Computed values

the gas-phase reaction IrCl(PF3)2 → Ir(PF3)2 + Cl | a collision-limit estimate on ωB97M-V//PBE0-D3(BJ) (remark: not checked against measurements) | log₁₀ of the upper-bound high-pressure-limit rate coefficient in s⁻¹ at 200 °C -29.4 | log₁₀ of the upper-bound high-pressure-limit rate coefficient in s⁻¹ at 300 °C -21.1 | log₁₀ of the upper-bound high-pressure-limit rate coefficient in s⁻¹ at 400 °C -15.3
the gas-phase reaction SnCl2(NHMe2) → SnCl2 + HNMe2 | a collision-limit estimate on ωB97M(2)//PBE0-D3(BJ) (remark: not checked against measurements) | log₁₀ of the upper-bound high-pressure-limit rate coefficient in s⁻¹ at 200 °C 5.9 | log₁₀ of the upper-bound high-pressure-limit rate coefficient in s⁻¹ at 300 °C 8.1 | log₁₀ of the upper-bound high-pressure-limit rate coefficient in s⁻¹ at 400 °C 9.6
the gas-phase reaction [Mg(Me-amd)2]2 → 2 Mg(Me-amd)2, Me-amd: N,N'-dimethylacetamidinato | a collision-limit estimate on PBE0-D3(BJ) (remark: not checked against measurements) | log₁₀ of the upper-bound high-pressure-limit rate coefficient in s⁻¹ at 200 °C 6.1 | log₁₀ of the upper-bound high-pressure-limit rate coefficient in s⁻¹ at 300 °C 8.7 | log₁₀ of the upper-bound high-pressure-limit rate coefficient in s⁻¹ at 400 °C 10.4
gas-phase reaction [GaBr]2 → 2 GaBr | a collision-limit estimate on PBE0-D3(BJ) (remark: not checked against measurements) | log₁₀ of the upper-bound high-pressure-limit rate coefficient in s⁻¹ at 200 °C 8.7 | log₁₀ of the upper-bound high-pressure-limit rate coefficient in s⁻¹ at 300 °C 10.1 | log₁₀ of the upper-bound high-pressure-limit rate coefficient in s⁻¹ at 400 °C 11.0
gas-phase reaction Ti(SiH3)(NMe2)3 → Ti(NMe2)3 + SiH3 | a collision-limit estimate on CCSD(T)//PBE0-D3(BJ) (remark: not checked against measurements) | log₁₀ of the upper-bound high-pressure-limit rate coefficient in s⁻¹ at 200 °C -9.8 | log₁₀ of the upper-bound high-pressure-limit rate coefficient in s⁻¹ at 300 °C -4.9 | log₁₀ of the upper-bound high-pressure-limit rate coefficient in s⁻¹ at 400 °C -1.5
gas-phase reaction Ru(CO)4(NH3) → Ru(CO)3(NH3) + CO | a collision-limit estimate on r²SCAN-D4//PBE0-D3(BJ) (remark: not checked against measurements) | log₁₀ of the upper-bound high-pressure-limit rate coefficient in s⁻¹ at 200 °C 3.9 | log₁₀ of the upper-bound high-pressure-limit rate coefficient in s⁻¹ at 300 °C 6.4 | log₁₀ of the upper-bound high-pressure-limit rate coefficient in s⁻¹ at 400 °C 8.2
the gas-phase reaction GeCl3(Me-amd) → GeCl2(Me-amd) + Cl, Me-amd: N,N'-dimethylacetamidinato | a collision-limit estimate on CCSD(T)//PBE0-D3(BJ) (remark: not checked against measurements) | log₁₀ of the upper-bound high-pressure-limit rate coefficient in s⁻¹ at 200 °C -22.8 | log₁₀ of the upper-bound high-pressure-limit rate coefficient in s⁻¹ at 300 °C -15.7 | log₁₀ of the upper-bound high-pressure-limit rate coefficient in s⁻¹ at 400 °C -10.8
gas-phase reaction SnCl2(NH3) → SnCl2 + NH3 | a collision-limit estimate on r²SCAN-D4//PBE0-D3(BJ) (remark: not checked against measurements) | log₁₀ of the upper-bound high-pressure-limit rate coefficient in s⁻¹ at 200 °C 6.8 | log₁₀ of the upper-bound high-pressure-limit rate coefficient in s⁻¹ at 300 °C 8.5 | log₁₀ of the upper-bound high-pressure-limit rate coefficient in s⁻¹ at 400 °C 9.7
the gas-phase reaction SiPh4 → SiPh3 + Ph | a collision-limit estimate on ωB97M(2)//PBE0-D3(BJ) (remark: not checked against measurements) | log₁₀ of the upper-bound high-pressure-limit rate coefficient in s⁻¹ at 200 °C -27.1 | log₁₀ of the upper-bound high-pressure-limit rate coefficient in s⁻¹ at 300 °C -18.8 | log₁₀ of the upper-bound high-pressure-limit rate coefficient in s⁻¹ at 400 °C -12.9
gas-phase reaction TeMePh → TeMe + Ph | a collision-limit estimate on ωB97M(2)//PBE0-D3(BJ) (remark: not checked against measurements; spin-orbit coupling is treated only roughly) | log₁₀ of the upper-bound high-pressure-limit rate coefficient in s⁻¹ at 200 °C -11.6 | log₁₀ of the upper-bound high-pressure-limit rate coefficient in s⁻¹ at 300 °C -6.4 | log₁₀ of the upper-bound high-pressure-limit rate coefficient in s⁻¹ at 400 °C -2.8
gas-phase reaction TeMe(NMe2) → TeMe + NMe2 | a collision-limit estimate on CCSD(T)//PBE0-D3(BJ) (remark: not checked against measurements; spin-orbit coupling is treated only roughly) | log₁₀ of the upper-bound high-pressure-limit rate coefficient in s⁻¹ at 200 °C -0.6 | log₁₀ of the upper-bound high-pressure-limit rate coefficient in s⁻¹ at 300 °C 2.8 | log₁₀ of the upper-bound high-pressure-limit rate coefficient in s⁻¹ at 400 °C 5.1
gas-phase reaction WCl(OiPr)5 → W(OiPr)5 + Cl | a collision-limit estimate on ωB97M(2)//PBE0-D3(BJ) (remark: not checked against measurements) | log₁₀ of the upper-bound high-pressure-limit rate coefficient in s⁻¹ at 200 °C -20.4 | log₁₀ of the upper-bound high-pressure-limit rate coefficient in s⁻¹ at 300 °C -13.8 | log₁₀ of the upper-bound high-pressure-limit rate coefficient in s⁻¹ at 400 °C -9.1
gas-phase reaction AlMe2(NCO) → AlMe2 + NCO | a collision-limit estimate on CCSD(T)//PBE0-D3(BJ) (remark: not checked against measurements) | log₁₀ of the upper-bound high-pressure-limit rate coefficient in s⁻¹ at 200 °C -40.1 | log₁₀ of the upper-bound high-pressure-limit rate coefficient in s⁻¹ at 300 °C -29.9 | log₁₀ of the upper-bound high-pressure-limit rate coefficient in s⁻¹ at 400 °C -22.7
gas-phase reaction Mo(CO)6 → Mo(CO)5 + CO | a collision-limit estimate on PBE0-D3(BJ) (remark: not checked against measurements) | log₁₀ of the upper-bound high-pressure-limit rate coefficient in s⁻¹ at 200 °C 0.0 | log₁₀ of the upper-bound high-pressure-limit rate coefficient in s⁻¹ at 300 °C 3.2 | log₁₀ of the upper-bound high-pressure-limit rate coefficient in s⁻¹ at 400 °C 5.5
the gas-phase reaction B(NMe2)(OH)2 → B(OH)2 + NMe2 | a collision-limit estimate on PBE0-D3(BJ) (remark: not checked against measurements) | log₁₀ of the upper-bound high-pressure-limit rate coefficient in s⁻¹ at 200 °C -32.3 | log₁₀ of the upper-bound high-pressure-limit rate coefficient in s⁻¹ at 300 °C -23.3 | log₁₀ of the upper-bound high-pressure-limit rate coefficient in s⁻¹ at 400 °C -17.0
gas-phase reaction MgCp(SMe) → MgCp + SMe | a collision-limit estimate on CCSD(T)//PBE0-D3(BJ) (remark: not checked against measurements) | log₁₀ of the upper-bound high-pressure-limit rate coefficient in s⁻¹ at 200 °C -17.7 | log₁₀ of the upper-bound high-pressure-limit rate coefficient in s⁻¹ at 300 °C -11.6 | log₁₀ of the upper-bound high-pressure-limit rate coefficient in s⁻¹ at 400 °C -7.3